DFT results

An O atom (neighbours Ga at 1.96 Å (which has 5 O), In at 2.11 Å (5 O), In at 2.19 Å (5 O); 2.8 Å from the defect) at an O vacancy holding one H (charge +1; as H on metal; the missing O was bonded to 2 In and 1 Ga; nearest metals Ga at 1.9 Å, In at 2.1 Å, In at 2.4 Å, Ga at 3.0 Å and In at 3.1 Å) in amorphous ternary oxide containing indium and gallium in a mole ratio of 2 to 1 was studied in LAK on r2SCAN geometries (remark: such values missed their lab check; a learned potential made the glass), where its quadrupole coupling C_Q of ¹⁷O equals 3.99 MHz and its field-gradient asymmetry η equals 0.23. a lone Se atom on freestanding monolayer h-BN hosting a 21.8° tilt boundary of 5–7 rings with homonuclear B–B bonds (the relaxed defect's two sides differ, and one is called the upper, at the transition state for passing through) was studied in r2SCAN+rVV10 (remark: bonds of the sheet break open; within the noise), where its harmonic wavenumber of the guest with the sheet held still (3rd highest mode, negative if imaginary) equals -85 cm-1.